{"compound": "trigonal VSn2PtSe8", "space_group": "P3m1", "method": "HSE06", "largest on-site spin moment [μB]": 1.548}
{"compound": "cubic Zn3CuO4", "space_group": "P-43m", "method": "PBEsol+SOC", "largest on-site spin moment [μB]": 0.540, "magnitude of the largest atomic orbital magnetic moment [μB]": 0.140}